DFT results

crystal & space group & system & theory & remark & result \\
\hline
AgBiF$_{4}$(100) & I4$_{1}$md & d$_{slab}$ = 11.5 Å & hybrid DFT (HSE06) & - & electron affinity 3.14 eV \\
ScRuGa & P-62m & Sc$_{\mathrm{Ru}}^{0}$ defect, periodic cell with 27 atoms & rMS-RPBEl & - & density of states within about 0.4 eV of the Fermi level 0.565 states/eV per atom \\
SrMgAg2Zn2 & P-3m1 & - & BEEF-vdW & - & density of states within about 0.2 eV of the Fermi level 0.420 states/eV per atom \\
Ru3IrCo3 & P3m1 & - & DFT (r2SCAN) & - & density of states within about 0.4 eV of the Fermi level 0.961 states/eV per atom; spin polarisation near the Fermi level -16.14 %; largest spin moment on one atom 1.993 μB \\
AuGeP$_{2}$(110) & I-42d & d$_{slab}$ = 9.8 Å & r²SCAN+SOC & - & density of states within about 0.2 eV of the Fermi level 0.274 states/eV per atom \\
Ta2SnSe4 & Imm2 & (100) surface, 5.1 Å film & hybrid DFT (HSE06) & - & computed band gap 0.00 eV \\
ZrSnS$_{2}$Se$_{2}$ & Cc & V$_{\mathrm{S}}^{0}$ defect (3-fold site), supercell size: 24 atoms, reference: pure elements & DFT (LDA) & doubtful: it includes the strain energy of another functional's geometry & defect formation energy 1.42 eV \\
InB$_{3}$N$_{3}$P & Amm2 & - & rev-vdW-DF2 & doubtful & density of states within about 0.4 eV of the Fermi level 0.231 states/eV per atom \\
YPt3P & Pm & - & hybrid DFT (HSE06) & - & density of states within about 0.4 eV of the Fermi level 0.379 states/eV per atom \\
Tl$_{2}$Sn$_{2}$S$_{3}$ & C2/c & In$_{\mathrm{Sn}}$ defect, site fraction 1/8 & PET-OMat-S (machine-learned potential) & - & substitution energy 0.48 eV \\
CaSc$_{2}$MoO$_{6}$ & R3 & Cl$_{\mathrm{O}}$ defect (4-fold site), site fraction 1/24 & DFT (PBEsol) & - & substitution energy 3.47 eV \\
Ba$_{2}$TiSe$_{4}$(100) & I4/mmm & d$_{slab}$ = 9.8 Å & r²SCAN+SOC & - & computed band gap 0.40 eV \\
Sn5Te7 & P-3m1 & In substituting for Sn (site 2 of 3), 1 in 15 & r²SCAN+rVV10 & - & lattice constant a 4.272 Å; lattice constant c 24.08 Å; mean distance from the doped site to its 6 nearest neighbours 3.032 Å; change in volume per atom -0.039 % \\
NbTeBr3 & P2/c & Se substituting for Te, 1 in 8 & r²SCAN+D3(BJ) & - & lattice constant a 6.665 Å; lattice constant b 7.154 Å; lattice constant c 12.61 Å; mean distance from the doped site to its 3 nearest neighbours 2.592 Å; change in volume per atom -0.598 % \\
Ru4Ga & I4/m & - & PBEsol+DMFT & - & largest lasting moment of a d shell in the paramagnet 0.204 μB; largest instantaneous moment of a d shell 1.584 μB; mass enhancement of the quasiparticles 1.269 \\
Zr$_{5}$Pb$_{3}$Se & P6$_{3}$/mcm & S$_{\mathrm{Se}}$ defect, site fraction 1/4 & DFT (r2SCAN) & - & substitution energy -0.84 eV \\